Calculated properties

CH3C(O)CHCC(ads) → CH2C(O)CHCC(ads) + H(ads) on Si-terminated CoSi2(111) by rev-vdW-DF2 (remark: not checked against measurements; the surface itself rearranges) => reaction energy with each species adsorbed separately 0.55 eV
Si-rich a-SiN:H with 13 at.% H (Si52N56H16 model), reaction Si-N + H2 → Si-H + H-N of one molecule with one Si-N bond, at one 1.79 Å bond selected for its low-energy transition state, attacked Si coordinated to 2 N and 2 Si, leaving N to 3 Si at 112° and 115° to that bond by r2SCAN+rVV10 (remark: this method missed its lab check on reaction energies; the glass is a bond-switching model; the attacked bond doesn't fully break) => product-state energy with the free molecule plus empty glass as the zero of energy (negative = more stable) 0.66 eV
silicon (100) surface in the 2×1 reconstruction with one fluorine atom at each end of every dimer, etch step (*Si)2(*SiF)SiF + F2(g) → (*Si)2SiF2 + *SiF2 (F2 breaking the Si-Si dimer bond; biaxially strained by -2%), lateral cell size: 1.14 nm² by r2SCAN+rVV10 (remark: not checked against measurements) => ΔE (separated reactants → product) -8.41 eV
amorphous SiO2 with 4.1 OH per nm², reaction [C2H3O2]* + MoO2Cl2 → Cl* + [C2H3O2]MoO2Cl at a full inhibitor layer of acetic acid (bound by AcOH + OH* → C2H3O2* + H2O; 3.4 per nm²), 1.45 nm² cell by ωB97M-V//r2SCAN+rVV10 (remark: not checked against measurements; one patch of a glass that a learned potential made; the slab has a lower form) => overall reaction energy, separated reactants to separated products 0.32 eV
scission of surface-bound CH3CH(C)NC(CH3)O into surface-bound CH3C(O)N and CH3CHC on Co(0001) by r2SCAN+rVV10//rev-vdW-DF2 (remark: not checked against measurements) => reaction energy with each species adsorbed separately -0.51 eV
the reaction SiH(CH3)2* → SiHCH3* + CH3* on Ru(0001) by RPBE//rev-vdW-DF2 (remark: not checked against measurements; a bond is so stretched that an adsorbate may be little more than its pieces) => reaction energy with each species adsorbed separately -0.34 eV
otherwise clean Ge(001)-2×1, reaction BH* → B* + H* (decomposition of an adsorbed fragment; the group's H moves to a surface Ge atom that is bonded to its site) bridging neighbouring atoms of two dimers in one row (Ge and Ge), 2.56 nm² cell by rev-vdW-DF2//r2SCAN+rVV10 (remark: not checked against measurements; other bonds change too; the surface rearranged as it relaxed) => E_rxn 0.92 eV
F-transfer step from adsorbed AlF2 to the Mo(321) surface, AlF2* → AlF* + F* by RPBE//rev-vdW-DF2 (remark: this method puts whole depositions too far uphill) => reaction energy with each species adsorbed separately -0.36 eV
scission of surface-bound SiH3SiH2 into surface-bound SiH3 and SiH2 on Cu(111) by r2SCAN+rVV10//rev-vdW-DF2 (remark: not checked against measurements) => reaction energy with each species adsorbed separately 0.02 eV
the reaction N2H4* + Br* → NH2NH* + HBr* on W(110) by r2SCAN+rVV10//rev-vdW-DF2 (remark: not checked against measurements) => reaction energy with each species adsorbed separately 1.31 eV
reaction SiCl2OH* → SiCl2* + OH* on Mo/Si-terminated tetragonal MoSi2(110) by RPBE//rev-vdW-DF2 (remark: not checked against measurements) => reaction energy with each species adsorbed separately 0.35 eV
bare TiN(100), reaction EtSH → SEt* + H* (by S-H scission, with the H going to the surface's N; EtSH = ethanethiol), 1.16 nm² cell by rev-vdW-DF2//r2SCAN+rVV10 (remark: not checked against measurements) => E(adsorbed products) − E(separated reactants) -0.70 eV
breakdown of Al(C2H5)Cl2 already adsorbed on Al/Co-terminated CoAl(110) into AlCl2* and C2H5* by RPBE//rev-vdW-DF2 (remark: this method puts whole depositions too far uphill) => reaction energy with each species adsorbed separately -0.12 eV
NH2/NH-terminated β-Si3N4(0001) (6.0 and 6.0 nm⁻², respectively), reaction N-SiH2I* + H → N-SiH2* + HI (ligand's removal by a hydrogen atom; following N-H* + SiH2I2 → N-SiH2I* + HI; the grafted Si is bonded to one NH of the surface), computational cell spanning 1.50 nm^2 by rev-vdW-DF2//r2SCAN+rVV10 (remark: not checked against measurements) => overall reaction energy ΔE (isolated reactants → isolated products) 0.13 eV, relative energy of the adsorbed product state before desorption (separated reactants = 0) -0.14 eV, ΔE for desorption of the volatile product 0.27 eV
H-transfer step from adsorbed CHCHCHCHC to the Ni(111) surface, CHCHCHCHC* → CHCCHCHC* + H* by rev-vdW-DF2 (remark: not checked against measurements) => reaction energy with each species adsorbed separately -0.28 eV
breakdown of Al(C2H5)2 already adsorbed on Al/Sc-terminated Al3Sc(111) into Al(C2H5)* and C2H5* by r2SCAN+rVV10//rev-vdW-DF2 (remark: this method puts whole depositions too far uphill) => reaction energy with each species adsorbed separately -0.10 eV
reaction of adsorbed cyclo[CH(O)CH2CH2CHCHCH2CH2CH] with adsorbed O to adsorbed cyclo[CCH2CH2CH(O)CHCH2CH2CH] and OH on Rh(211) by optB88-vdW//rev-vdW-DF2 (remark: not checked against measurements) => reaction energy with each species adsorbed separately -0.36 eV
reaction CN* → C* + N* on Al-terminated γ-TiAl(110) by optB88-vdW//rev-vdW-DF2 (remark: not checked against measurements) => reaction energy with each species adsorbed separately -1.41 eV
*Al(C2H5)Cl2 → *AlCl2 + *C2H5 on the Al-terminated (100) facet of RuAl by rev-vdW-DF2 (remark: this method puts whole depositions too far uphill) => reaction energy with each species adsorbed separately 0.67 eV
clean NiO(100), etch step HCl(g) → Cl (on 1 Ni) + H (on 1 O) (HCl splitting its H-Cl bond, starting over Ni and O), in-plane supercell area: 1.38 nm2 by RPBE//r2SCAN+rVV10 (remark: not checked against measurements; no Hubbard U) => ΔE_rxn (separated reactants → product) -0.64 eV
Langmuir–Hinshelwood step H2(a) + Cl(a) → HCl(a) + H(a) on the Ni-terminated (100) face of delta-phase Ni2Si (cell edges ordered b < a < c) by rev-vdW-DF2 (remark: not checked against measurements) => reaction energy with each species adsorbed separately 1.11 eV
the reaction AlH2(CH3)* → AlH(CH3)* + H* on Al/Ir-terminated IrAl(110) by rev-vdW-DF2 (remark: this method puts whole depositions too far uphill; a bond is so stretched that an adsorbate may be little more than its pieces) => reaction energy with each species adsorbed separately -0.21 eV
transfer of one hydrogen atom from adsorbed CHNH2 to the Mo/N-terminated β-Mo2N(001) surface to leave adsorbed CNH2 by optB88-vdW//rev-vdW-DF2 (remark: not checked against measurements) => reaction energy with each species adsorbed separately -0.45 eV
p-OSG (SiCOH) with 2 CH3 per 3 Si (cell composition Si27C18O45H54), reaction Si-O + H2O → Si-OH + H-O of one molecule with one Si-O bond, one typical bond, r = 1.62 Å, θ(Si–O–Si) = 141°, nearest neighbors of attacked Si: 3 O and 1 C, of leaving O: 2 Si by r2SCAN on r2SCAN+rVV10 geometries (remark: the same calculation in r2SCAN+rVV10 missed its lab check on reaction energies; the glass is a bond-switching model) => product-state energy with the free molecule plus empty glass as the zero of energy (negative = more stable) 0.31 eV
otherwise Cl-covered Si(001)-2×1, reaction CH3* + H* → CH4(g) (recombinative desorption) at the two atoms of one dimer (Si-CH3 and Ge-H), 2.36 nm² cell by rev-vdW-DF2//r2SCAN+rVV10 (remark: not checked against measurements; other bonds change too; the surface rearranged as it relaxed) => reaction energy to the separated products 1.42 eV, reaction energy (to the adsorbed products, before desorption) 1.19 eV, ΔE for desorption of the volatile product 0.23 eV
carbon-depositing step CCHCHCHCHC* → CHCHCHCHC* + C* on the (111) face of iridium by r2SCAN+rVV10//rev-vdW-DF2 (remark: not checked against measurements) => reaction energy with each species adsorbed separately 0.00 eV